First-principles data

Q: What does ωB97M-V//PBE0-D3(BJ) give for the gas-phase reaction WCl2(NMe2)4 → WCl2(NMe2)3 + NMe2 (remark: not checked against measurements)?
A: The Gibbs energy of reaction at 700 K and 1 bar is 24 kJ/mol.